Computed values

| Crystal | Space group | Theory | Energy of mixing from InGaP2 and AlGaP2 in the Cm structure [meV/atom] | Hole mass (harmonic mean over directions) [m_e] |
|---|---|---|---|---|
| Al$_2$InGa$_3$P$_6$ | Cm, no. 8 | PBEsol | 4.001 | 0.259 |
| AlIn$_2$Ga$_3$P$_6$ | Cm, no. 8 | PBEsol | 10.37 | 0.214 |